Calculated properties

## MnAs (P63/mmc)
PBE results
mean density of states in a window of roughly ±0.2 eV centred on E_F: 0.678 states/eV per atom
mean carrier speed at the Fermi energy: 3.369 10⁵ m/s
spin polarization near the Fermi level: -18.33 %
maximum local spin moment: 2.782 μB
expt.: ordered moment 2.7 μB (powder, for Mn, 293 K, form factor extrapolated to H = 0, neutron diffraction)

## InAlAsSb (Pmm2), -0.5% biaxial strain in the (001) plane
PBE results
strain energy: 0.445 meV/atom
mean in-plane stress σ_∥ (positive = tensile): -0.383 GPa

## Ga3AsSb2 (P3m1), uniaxial [1-100] strain of +1.2%
PET-MAD-S 1.6 (machine-learned potential) results
strain energy: 1.024 meV/atom
tension-positive uniaxial stress: 1.011 GPa

## Pt3CoNi8 (Pmmm)
PBEsol results
heat of formation: -0.07 eV/atom

## Pb2SnTiO6 (P4mm), at 12 GPa
LAK results
volume: 12.6 Å³ per atom

## ordered W0.5Mo0.5S2 (P-6m2)
HSE06@PBE results
computed direct band gap: 2.026 eV
expt.: W0.5Mo0.5S2 (alloy, P63/mmc): smallest direct gap 1.86 eV (300 K, A exciton transition energy, exciton binding not added)

## Fe2Si (P63/mmc)
r2SCAN results
remark: doubtful: it includes the strain energy of another functional's geometry
heat of formation: -0.11 eV/atom
expt.: Fe2Si (phase not stated): formation enthalpy -77.9 kJ/mol

## K2BiSbTe4 (C2/m)
PBEsol results
remark: doubtful
static k value: 33.5

## Ta2S5 (C2/m)
PBE results
arithmetic mean of the Voigt and Reuss shear moduli: 13.36 GPa
isotropic Young's modulus in the Voigt–Reuss–Hill (VRH) scheme: 34.60 GPa
isotropic Poisson ratio (VRH): 0.295
polycrystalline longitudinal sound velocity: 3.395 km s⁻¹
S-wave velocity of the polycrystalline material: 1.831 km s⁻¹
Θ_D (elastic): 193.5 K

## BiP3Se2Te4 (Imm2)
PBEsol results
volume: 24.4 Å³ per atom

## TiV (P-6m2)
rVV10 results
volume: 15.6 Å³ per atom

## InSbSe2Te (R3m), (0001)-plane biaxial strain: -2%
PBE+D3(BJ) results
remark: without LO-TO splitting
highest phonon wavenumber at q = 0 (without LO–TO splitting): 196 cm-1